{"compound": "V_O + H near the interface of a-ZrO2 on a-Al2O3", "system": "within non-crystalline Al2O3, 0.1 Å from interface no. 1", "method": "DFT-HSE06", "remark": "one site in one model; this method missed its lab check", "isotropic 91Zr hyperfine parameter at the most spin-polarized atom in charge state 0 [MHz]": -42.1}
{"compound": "Zr_Si near the o-Hf0.5Zr0.5O2(100)/a-SiO2 interface", "system": "a-SiO2 side, 1.1 Å from interface 1, site with 4 O nearest neighbors", "method": "DFT-HSE06", "remark": "one site in one model; this method missed its lab check", "isotropic 91Zr hyperfine parameter at the most spin-polarized atom in charge state -1 [MHz]": -646.7}